Calculated properties

hexagonal Ti4SnSiN2 (space group P-6m2, hexagonal); DFT (r2SCAN); bulk modulus K 171 GPa
Pd5SnTe2 (space group I4/mmm); r2SCAN+rVV10; bulk modulus K 54 GPa
Ti2Ni21B6 (space group Fm-3m); DFT (r2SCAN); bulk modulus K 249 GPa
anti-ThCr2Si2-type Er2BiO2; DFT (r2SCAN); bulk modulus K 81 GPa
tetragonal Pb2B2S5 (space group P41212, tetragonal); DFT (r2SCAN); bulk modulus K 42 GPa
cubic Ba2LaNbO6 (space group Fm-3m, cubic); DFT (r2SCAN); bulk modulus K 133 GPa
triclinic SrAg2InF8 (space group P-1, triclinic); DFT (r2SCAN); bulk modulus K 61 GPa
Ba2PtCuZn6 (space group R-3m); DFT (r2SCAN); bulk modulus K 62 GPa